We ran r2SCAN ΔSCF on a Zn atom (with a share of the trapped electrons; neighbours O at 1.98, 2.00 and 2.01 Å; nearest metal In at 2.58 Å; 1.82 Å from the defect) at an O vacancy (charge 0; the missing O was bonded to 2 In and 2 Zn; nearest metals In at 1.8 Å, Zn at 1.8 Å, Zn at 2.5 Å, In at 2.7 Å and Zn at 3.1 Å) in In-Zn-O in the amorphous phase (In:Zn at. ratio 1:2) (remark: not checked against measurements; a learned potential made the glass) and found that its E_B(Zn 2p) − ⟨E_B(Zn 2p, defect-free film)⟩ is 0.12 eV. When polar orthorhombic (Pca21) Hf0.5Zr0.5O2 with C on 3.12% of the anion sites and compensating vacancies on 3.12% of the O sites (stress-free, one quasi-random Hf16Zr16C2O60 cell) is calculated with PBEsol (remark: not checked against measurements), the isotropic aggregate bulk modulus, (K_V + K_R)/2 is 215 GPa and the shear modulus (Voigt–Reuss–Hill average) is 96 GPa. We ran HSE06 on r2SCAN geometries on an O atom (bonded to 1 In, 1 Ga and 1 Zn at 1.78 to 2.02 Å) in amorphous In-Ga-Zn oxide (In:Ga:Zn = 1:2:1) (defect-free, quenched sample 6) (remark: such values missed their lab check; a learned potential made the glass) and found that its ¹⁷O NMR quadrupolar coupling parameter C_Q is 6.26 MHz. When a Ga atom (bonded to 4 O at 1.83 to 1.89 Å) in Ga-Zn-O in the amorphous phase (Ga:Zn at. ratio 5:1) (defect-free, quenched sample 8) is calculated with HSE06 on r2SCAN geometries (remark: such values missed their lab check; a learned potential made the glass), the C_Q(⁷¹Ga) is -8.1 MHz. When gaseous AsH2(CF3) (name: (trifluoromethyl)arsine) is calculated with binary-encounter-Bethe (BEB) theory on Hartree-Fock orbitals with an ωB97M-V threshold (remark: this method missed its lab check), the maximum total electron ionization cross section σ_max is 8.07 Å². When the point defect Ag_{Ga} in CuAu-I ordered GaInAs₂ (net spin 1 μB at charge -1 and 0 μB at charge -2) is calculated with HISS (remark: such values missed their lab check), the E_em^vert (e⁻ capture, initial q = -1) is 0.29 eV, the vertical excitation energy from the defect level to the CBM, initial charge state -2 is 0.49 eV, the vertical optical emission energy, defect to valence band, charge -2 before capture is 0.45 eV and the Franck-Condon photoionization energy for hole release from charge -1 is 0.66 eV. We ran r2SCAN on a Ge dangling bond back-bonded to three O atoms near the GeO₂/Ge(001) interface (3.7 Å into the amorphous GeO2 from interface 2, total charge 0, reaction: Ge-H + HCl → Ge-Cl + H2) (remark: one path at one site in one model; an end point may not be fully relaxed; the reactants have a lower arrangement; only H's modes are counted; not checked against measurements) and found that its zero-point energy contribution to the forward reaction barrier for hydrogen (¹H) is -0.090 eV, its zero-point vibrational energy (ZPVE) correction to the forward barrier height, deuterium case is -0.063 eV, its ΔZPE of the reverse barrier with hydrogen is -0.031 eV, its ΔZPE of the reverse barrier with deuterium is -0.022 eV, its change in reaction energy due to zero-point energy, for hydrogen is -0.058 eV and its zero-point vibrational energy (ZPVE) correction to the energy of reaction, deuterium case is -0.041 eV. We ran rev-vdW-DF2 on the reaction SiH3N(CH3)2* → N(CH3)2* + SiH3* on Co/Si-terminated CoSi(100) precovered with 3.4 N(CH3)2 per nm² (1.17 nm² cell) (remark: the barrier may be too high, as the path starts above the reactants' lowest state) and found that its N-Si bond length in the transition state (breaking bond) is 2.58 Å, its abs(ν_imag) at the TS, rigid slab is 94 cm⁻¹, its transition-state net Bader charge of the adsorbate is -0.39 e and its ΔE_ZPE‡ for the forward reaction is -0.02 eV. We ran r2SCAN with a full core hole on an O atom (neighbours Ga at 1.81 Å (which has 4 O), Ga at 1.85 Å (4 O), In at 2.08 Å (5 O)) in low-density a-InGaZnO₄ (ρ = 5.24 g/cm³) (defect-free, quenched sample 5, 1 eV broadening, energy scale calibrated to ZnO's measured peak) (remark: such values missed their lab check; a learned potential made the glass) and found that its rising-edge energy at 0.25 Mb in the O K-edge absorption spectrum is 532.68 eV, its E_centroid (O K-edge XAS, 528–548 eV) is 538.75 eV, its E_peak (O K-edge XAS, peak 1 of 3) is 534.5 eV, its energy of the 2nd of 3 maxima in the oxygen K-edge X-ray absorption spectrum is 537.8 eV and its oxygen K-edge NEXAFS peak position (3rd peak out of 3) is 543.3 eV. We ran HSE06-D3(BJ)//r2SCAN+rVV10 on the reaction ZnEt* → Zn* + Et* (further dissociation; following ZnEt2 → ZnEt* + Et*; the grafted Zn is bonded to one O of the surface) on bare monoclinic ZrO₂(1̄11) (1.33 nm² cell) (remark: not checked against measurements) and found that its Δ_rE is 2.10 eV. When O interstitial near the amorphous SiO₂/amorphous InGaZnO₄ interface (3.7 Å into the amorphous InGaZnO4 from interface 1, bonded to 1 O at charge +2, bonded to 2 Ga + 1 In at charge -2) is calculated with HSE06 (remark: one site in one model; shallow levels aren't counted; includes a wider rearrangement of the stack; the defect moves or rebonds away from this site; its depth differs with its charge), the lowest-formation-energy charge state with the Fermi level at the valence band edge of amorphous InGaZnO₄ is 2 e and the q(E_F = E_CBM), a-InGaZnO₄ is -2 e. We ran optB88-vdW//rev-vdW-DF2 on SiH3 adsorbed on Mo(321) precovered with 6.3 Br per nm² (1.11 nm² cell) (remark: the same calculation in rev-vdW-DF2 missed its lab check on clean surfaces; the layer rearranges into a higher form than its reference, and a lower one may exist) and found that its energy of formation from SiH₄(g) and H₂(g) is -1.37 eV and its weakening of adsorption relative to the clean surface (positive if weaker) is 0.87 eV. When copper dialuminide (CuAl₂) (I4/mcm) (C16 structure, in tension along [001], other stresses relaxed) is calculated with r2SCAN, the shortest interatomic distance d(Cu–Cu) at the highest stress for pairs that were neighbours before straining is 2.55 Å, the maximum Cu-Cu distance at maximum stress among pairs that are neighbors at zero strain is 2.55 Å, the shortest interatomic distance d(Al–Al) at the highest stress for pairs that were neighbours before straining is 2.73 Å, the maximum Al-Al distance at maximum stress among pairs that are neighbors at zero strain is 3.20 Å, the min. Cu-Al distance at max. stress (neighbors defined at zero strain) is 2.55 Å and the d_max(Cu–Al) at peak stress over pairs that are neighbors at zero strain is 2.55 Å. When an H atom (of a hydroxyl; nearest O at 0.991 and 1.80 Å; its O has Ga at 1.91 Å (which has 4 O), In at 2.29 Å (6 O), In at 2.33 Å (6 O)) at interstitial H (charge +1; as a hydroxyl; nearest metals Ga at 2.4 Å, Ga at 2.5 Å, In at 2.5 Å, Ga at 2.6 Å and In at 2.8 Å) in In-Ga-O in the amorphous phase (In:Ga at. ratio 1:2) is calculated with HSE06 on r2SCAN geometries (remark: such values missed their lab check, which had only other elements; a learned potential made the glass), the ²H NMR quadrupolar coupling parameter C_Q is 0.218 MHz and the quadrupolar asymmetry parameter η_Q is 0.01. We ran HSE06 on the Ga_Si defect near the interface of SiO₂ with the polar faces of Al₀.₂₅Ga₀.₇₅N (2.0 Å into the amorphous SiO2 from interface 2, the N face, (000-1), of Al0.25Ga0.75N against SiO2, at a site bonded to 1 N + 3 O) (remark: one site in one model) and found that its total spin magnetization in charge state -1 is 0.00 μ_B, its length of the shortest bond formed by the Ga atom, with O, charge state -1 is 1.793 Å and its q_IAO(Ga), charge state -1 is 1.10 e. We ran DD-RSH-CAM on the point defect O_{F} in rutile magnesium fluoride (remark: the carriers may be the host's own; a charge may not be stable; a further charge may be stable; this method missed its lab check) and found that its upper limit of the stable charge-state range is 3 e. When an O atom (bonded to 1 In and 2 Ga; 2.86 Å from the defect) at an O vacancy (charge +2; the missing O was bonded to 2 Ga and 1 Zn; nearest metals Ga at 1.9 Å, Zn at 2.1 Å, Ga at 2.6 Å, Ga at 3.2 Å and Zn at 3.3 Å) in amorphous InGaZnO_x (In/Ga/Zn molar ratio 1/3/2) is calculated with HSE06 on r2SCAN geometries (remark: such values missed their lab check; a learned potential made the glass), the ¹⁷O NMR quadrupolar coupling parameter C_Q is 5.27 MHz. We ran CCSD(T)//ωB97X-D3(BJ) on the gas-phase dissociative electron attachment e⁻ + SiMe3(OiPr) → SiMe3⁻ + OiPr (remark: not checked against measurements) and found that its E_th (thermochemical, 0 K) is 4.29 eV. When antipolar orthorhombic (Pbca) ZrO₂ co-doped with 12.5 cat.% Al and 6.25 cat.% W (stress-free, one quasi-random Zr26Al4W2O64 cell) is calculated with r2SCAN+rVV10, the effective coordination number of aluminum is 5.4, the average bond length of Al is 1.964 Å, the effective coordination number of zirconium is 6.7, the average bond length of Zr is 2.140 Å, the effective coordination number of tungsten is 6.3 and the average bond length of W is 1.964 Å. When the gas-phase protolysis Ti(CH3)Cl3 + (CH3)3CNH2 → Ti((CH3)3CNH)(CH3)Cl2 + HCl is calculated with PW6B95-D3(BJ)//ωB97X-D3(BJ) (remark: the same calculation in ωB97M-V missed its lab check on activation energies; the saddle lies below the separated products), the ΔH‡(298 K) relative to separated reactants on the singlet surface is 55.7 kJ/mol. We ran r2SCAN on As on Ga's site with added H near the interface of Al2O3 on As-terminated In0.5Ga0.5As(001) (2.3 Å into the In0.5Ga0.5As from interface 1, the upper As-terminated (001) face of In0.5Ga0.5As against Al2O3) (remark: one site in one model; not checked against measurements) and found that its binding energy of H relative to a free H atom (positive if bound), charge state +1 before and after binding is 2.53 eV, its binding energy of H relative to a free H atom (positive if bound), charge state 0 before and after binding is 1.90 eV, its binding energy of H relative to a free H atom (positive if bound), charge state -1 before and after binding is 2.57 eV, its binding energy relative to an isolated H atom (positive if bound) with the Fermi level at the valence band maximum of In₀.₅Ga₀.₅As is 2.53 eV, its energy gain on capture of a neutral H atom from vacuum (Fermi level at the centre of the In₀.₅Ga₀.₅As gap, positive if exothermic) is 2.45 eV and its H binding energy E_b (free-atom reference, positive if bound, E_F at the In₀.₅Ga₀.₅As CBM) is 2.36 eV. When B randomly substituted for Al in nickel monoaluminide (NiAl) (Pm3̄m) (11.8 per 100 lattice sites, or 24% of the Al sites) is calculated with LDA on PBEsol geometries (remark: the lattice partly rebuilt itself on relaxing; not fully relaxed), the density of states at the Fermi level is 0.36 states/(eV atom). We ran rev-vdW-DF2 on the band of the O-H stretch of weakly hydrogen-bonded OH bonded to Si (the lower in wavenumber of 2 such; 2 modes per cell) at the reacting site before the step O-H* + HfCl4 → O-HfCl3* + HCl on OH-terminated α-cristobalite SiO₂(101) with 4.9 single Si-OH groups per nm² (1.6 nm² cell) (remark: not checked against measurements) and found that its I_IR per cell (E ⊥ surface) is 34 km/mol. When gaseous CdBr2 in the saturated vapor over solid CdBr2 (layered structure, space group P63mc, 2 formula units per primitive cell) is calculated with PBE0-D4//rev-vdW-DF2 (remark: the same calculation in rev-vdW-DF2 missed its lab check on differences between like compounds; melting and decomposition are ignored), the mole fraction x at the 1 Torr vapor-pressure temperature is 1. We ran ωB97M-V/SMD//B3LYP-D4 on the aqueous cleavage of the Hf-O bond of HfF3-OHf(OH)3 (a cluster model of HfO2) by HF (3 further explicit waters, etchant at 1 mol/L, a path on which the metal first binds the new group) (remark: this method missed its lab check; includes the metal's uptake of water; the metal may hold too few waters; forms with a further bridge, which can be much lower, were left out) and found that its Gibbs free energy of the reactant complex relative to the separated reactants at 25 °C is -109.9 kJ/mol, its ΔG‡(TS1) vs. separated reactants (Hf–F formation + H transfer, 25 °C) is -86.1 kJ/mol, its ΔG(INT) relative to isolated reactants (bond unbroken, new metal-bound group other than H₂O, T = 25 °C) is -177.0 kJ/mol, its ΔG(isolated reactants → transition state 2) for cleavage of the Hf–O bond at 25 °C is -111.5 kJ/mol and its Gibbs free energy of the product complex relative to the separated reactants at 25 °C is -131.0 kJ/mol. When the point defect Ta_{Al} in ScAl intermetallic (Pm3̄m) (rich limits set by the pure elements or spontaneous vacancies, ignoring other compounds) is calculated with optB86b-vdW on r2SCAN geometries (remark: not checked against measurements), the dissolution energy of Ta from bulk Ta (Sc-rich) is -0.31 eV and the dissolution energy of Ta from bulk Ta (Al-rich) is 0.64 eV. We ran rev-vdW-DF2 with HSE06 band edges on the point defect Auᵢ in corundum-type gallium(III) oxide (with the pure elements as reservoirs) (remark: a lower state may be missing; not checked against measurements) and found that its defect formation energy with E_F halfway between the VBM and CBM is 6.80 eV and its favoured charge state with the Fermi energy at the middle of the band gap is 1 e. When the gas-phase protolysis ScCp2Cl + N2H4 → Sc(NH2NH)CpCl + CpH is calculated with transition-state theory with Eckart tunneling on ωB97M-V//ωB97X-D3(BJ) (remark: this method missed its lab check on rates), the log10 P_rxn (per collision, T = 100 °C, high-pressure limit) is -13.5, the log10 P_rxn (per collision, T = 200 °C, high-pressure limit) is -11.9, the log10 P_rxn (per collision, T = 300 °C, high-pressure limit) is -10.8 and the log10 P_rxn (per collision, T = 400 °C, high-pressure limit) is -10.0. We ran r2SCAN on Bi diffusion via vacancies in niobium nitride (NbN) (P6̄m2) (on Nb's site, paired with a vacancy of Nb) (remark: not checked against measurements) and found that its binding energy of the solute–vacancy pair (positive values mean binding) is 0.62 eV. When the point defect Rh_{In} in zincblende indium phosphide (F4̄3m) (net spin 0 μB at charge +2 and 1 μB at charge +1) is calculated with HSE06 (remark: such energies were too low in their lab check), the E_em^vert (e⁻ capture, initial q = +2) is 1.01 eV and the Franck-Condon photoionization energy for hole release from charge +2 is 0.33 eV. We ran rev-vdW-DF2 on the MoCl₄ adsorbate on a tetragonal MoSi₂(112) slab with Si termination and a pre-existing I adlayer of 5.6 atoms nm⁻² (1.24 nm² cell) (remark: this method missed its lab check on clean surfaces; the surface itself rearranges; the layer rearranges into a higher form than its reference, and a lower one may exist; the search may have missed a lower arrangement of the layer) and found that its adsorbate binding energy (negative = attractive) is -0.70 eV. When Cl_O in amorphous In-Ga oxide (In:Ga = 2:1) (mean over sites) is calculated with HSE06 (relaxed in HSE06) (remark: a learned potential made the glass; not checked against measurements; only 4 of 8 sites gave a value; the sites that gave a value needn't be typical; some of the neutral vacancies are shallow in r2SCAN, and may ionise in a larger cell), the Fermi level, counted upwards from the conduction band minimum, at which the ion takes two electrons and parts into a neutral O vacancy and a distant ion (charge +1) is 0.72 eV.